DFT results

We ran optB86b-vdW on a rock-salt BiLu(001) slab (9.2 Å thick film) and found that its work function is 4.00 eV.
We ran optB88-vdW on the (110) surface of MgLaAuAl (F-43m) (7.6 Å film) and found that its work function is 3.74 eV.